Crystal; Space group; System; Method; Remark; Result
Sn-substituted HfO2 with the tetragonal P42/nmc structure and an Sn cation fraction of 3.12%; -; stress-free, one quasi-random Hf31SnO64 cell; DFT (LDA); not checked against measurements; "smallest of the three pseudocubic lattice parameters 5.005 Å; intermediate pseudocubic lattice parameter 5.005 Å; max(a_pc, b_pc, c_pc) 5.106 Å"
surface-fluorinated monoclinic HfO2(-111) (F areal density 18.3 nm⁻²); -; one impact of a neutral 25 eV Ar atom, incident along the normal, aimed at a point 0.1 Å from the highest atom, which is F, on a line that passes 0.08 Å from F 1.8 Å above the top and 0.69 Å from Hf at the top, slab at 0 K, depths below the host's highest atom, negative above it; r2SCAN molecular dynamics; "the total energy wasn't well conserved; one trajectory, not a mean"; "ΔPE at 1.2 fs 0.00 eV; ΔPE at 7.1 fs 0.15 eV; ΔPE at 13.1 fs 2.06 eV; ΔPE at 19.9 fs 10.42 eV; ΔPE at 21.6 fs 12.07 eV; ΔPE at 55.3 fs 8.26 eV"
the gas-phase dissociation (SiMeCl2)2⁻ → CH3SiCl2SiCl2 + CH3⁻; -; parent molecule: 1,1,2,2-tetrachloro-1,2-dimethyldisilane; ωB97M-V//ωB97X-D3(BJ); not checked against measurements; dissociation energy D_0 4.36 eV
gas-phase protolysis CoCp2 + HCl → CoCpCl + CpH; -; -; PW6B95-D3(BJ) on a saddle from the learned potential OrbMol-v2; "not checked against measurements; DFT didn't confirm this saddle"; transition-state electronic energy relative to the separated reactants (quartet path) 43.5 kJ/mol
α-quartz O2Si; No. 154; B(i), charge +3, C2 symmetry, local vibrational mode: the 2nd highest of 4, in a phonon gap; HSE06 at r2SCAN's lattice; its lab check passed, but had no case like this; harmonic wavenumber 981 cm-1
SiO2 on (001) silicon (model 3); -; "Si atom (bonded to 3 O at 1.64 Å and 1 Si at 2.43 Å; 1.4 Å into the amorphous SiO2 from the interface) in a stack"; HSE06 ΔSCF; "atoms' shifts narrowly missed their lab check; one small model of the interface; the frozen core made Si's shifts 12% too large in test molecules; includes this model's interface dipole"; ΔBE(Si 2p) vs. the mean in the Si interior 3.12 eV
otherwise bare GaN(11-20); -; reaction H* + H* → H2(g) (recombinative desorption) at two bonded surface atoms (Ga-H and N-H), 1.14 nm² cell; HSE06-D3(BJ)//r2SCAN+rVV10; not checked against measurements; "reaction energy to the separated products 1.29 eV; reaction energy, final state = products on the surface before desorption 1.13 eV; desorption energy of the gas-phase product 0.17 eV"
O6Pb2TiZr; No. 160; W(Pb), on the 3a site with 9 O neighbours at a mean 2.77 Å, in the growth that favours it most, with chemical potentials relative to the elements of -2.56 eV for W and 0 eV for Pb; r2SCAN with HSE06 band edges; not checked against measurements; "formation energy (charge +4, Fermi level at VBM) -5.38 eV; formation energy (charge +3, Fermi level at VBM) -3.01 eV; formation energy (charge +2, Fermi level at VBM) -0.49 eV; formation energy (charge +1, Fermi level at VBM) 2.48 eV; formation energy (charge 0, Fermi level at VBM) 5.24 eV; formation energy (charge -1, Fermi level at VBM) 8.46 eV"
the aqueous equilibrium [GeF3(OH)2]⁻ + H2O ⇌ [GeF3(OH)3]²⁻ + H⁺; -; -; ωB97M-V/C-PCM//B3LYP-D4 with no outer waters and a literature proton hydration energy; the same calculation in ωB97M-V/SMD missed its lab check; pK_a at 25 °C 15.2
gaseous AlMe2(nBu); -; name: butyldimethylaluminium; ωB97M-V without VV10//ωB97X-D3(BJ); -; μ 0.97 D
ZnF2(110) slab with one more ZnF2 unit; -; reaction Zn(acac)* + F* + Sn(acac)2(g) → Zn(acac)2* + SnF(acac)(g) at the added Zn atom (originally bonded to 5 F), 1.65 nm² cell; rev-vdW-DF2//r2SCAN+rVV10; not checked against measurements; reaction energy for uptake of the ligand -0.53 eV
gaseous ZrCl2I; -; name: dichloroiodozirconium; ωB97X-D3(BJ); -; "Zr–Cl distance (center to ligand) 2.326 Å; r(Zr-I) 2.659 Å; Cl–Zr–Cl valence angle 120 degrees; Cl–Zr–I angle 120 degrees"